Simulation summary

DFT-r2SCAN gives Ga6Sn in P4/nbm, No. 125 a volume of 20 Å³ per atom. optB88-vdW predicts that a neutral Si-on-Ge antisite in TaWGeSi3 in P4mm (24-atom cell, from the pure elements) (remark: doubtful: it includes the strain energy of another functional's geometry) has a defect formation energy of -0.5 eV.